Simulation summary

| crystal | symmetry | system | functional | remark | total spin magnetic moment of the cell [μ_B] | largest atomic spin magnetic moment [μ_B] |
|---|---|---|---|---|---|---|
| GaNaTe2 | I-42d, tetragonal | substitutional I impurity at the Te site (I_{Te}), 1 of 16 replaced | DFT-LDA | doubtful: the moment doesn't fit the electron count, so bands are partly filled on this k-mesh | 0.750 | 0.134 |
| K2P3 | Fddd, orthorhombic | substitutional Sr impurity at the K site (Sr_{K}) (8-fold site), 1 of 16 replaced | r2SCAN+D3(BJ)-ATM | doubtful | 0.326 | 0.019 |
| BaZnSe2 | P42/m | Sb substituting for Zn, 1 in 8 | GGA-PBEsol | - | 1 | 0.185 |
| WTa3O6 | R3, rhombohedral | substitutional vanadium impurity at the Ta site (site 3 of 3), 1 of 12 replaced | HSE | - | 0.000 | 2.258 |